Calculated properties

According to r²SCAN, tin at the indium position (site 6 of 6) in In6N5P [P3m1] (5.56% Sn substitution) has a D(E) averaged from about 0.4 eV below to about 0.4 eV above E_F of 0.075 states/eV per atom.